Calculated properties

Be1 Na1 P1 [P-6m2, No. 187], (11-20) facet, 20.1 Å film
functional: DFT-LDA
electron affinity χ: 3.67 eV

Pb4 Se4 Sn1 Te1 [Cm, No. 8], (010) facet, 4.3 Å film
functional: hybrid DFT (HSE06)
electron affinity χ: 3.12 eV

Ag2 I6 Te1 [P-31m, No. 162], ultrathin sheet, 2 layers
functional: r2SCAN+D3(BJ)
electron affinity χ: 4.48 eV

S1 Sn1 [I4/m, No. 87], (110) facet, 11.8 Å film
functional: MS-PBEl
electron affinity χ: 3.71 eV
measured: S1 Sn1 (Pnma): electron affinity = 3.65 eV (single crystal, 300 K, XPS and IPES)

Br2 Li4 N1 Na1 [R-3m, No. 166], (11-20) facet, 7.6 Å film
functional: r2SCAN+D3(BJ)-ATM
electron affinity χ: 1.79 eV

Cd1 Cl2 O2 Pb2 [C2/m, No. 12], ultrathin sheet, 1 layer
functional: rev-vdW-DF2
electron affinity χ: 2.98 eV

Ba1 O2 Zn1 [Pnma, No. 62], (100) facet, 14.9 Å film
functional: DFT (PBEsol)
electron affinity χ: 1.75 eV

Al1 Cs1 H2 [Cmcm, No. 63], (100) facet, 5.9 Å film
functional: vdW-DF
electron affinity χ: 0.57 eV

La2Hf2O5Se2 [I4/mmm], (101) surface, 12.0 Å film
functional: DFT (r2SCAN)
electron affinity χ: 2.09 eV

Cd1 O3 Pb1 [R-3, No. 148], (10-11) facet, 9.3 Å film
functional: DFT (PBEsol)
electron affinity χ: 6.13 eV

S3 Ti1 [Cmcm, No. 63], ultrathin sheet, 1 layer
functional: rVV10
electron affinity χ: 5.21 eV

ilmenite-type CaSnO3, (10-11) facet, 13.6 Å film
functional: DFT-LDA
electron affinity χ: 3.25 eV

In2S2Se [R-3m], sheet, 1 layer
functional: r2SCAN+D3(BJ)
electron affinity χ: 5.82 eV

Ge2 S2 Se8 Sn3 [Cm, No. 8], ultrathin sheet, 1 layer
functional: HSE06+D3
remark: doubtful
electron affinity χ: 5.30 eV

Cd2 Mg1 S2 Se1 [Imm2, No. 44], (100) facet, 8.3 Å film
functional: PBEsol+D3
electron affinity χ: 4.21 eV

In2 Te5 [C2/m, No. 12], ultrathin sheet, 3 layers
functional: HISS
electron affinity χ: 3.93 eV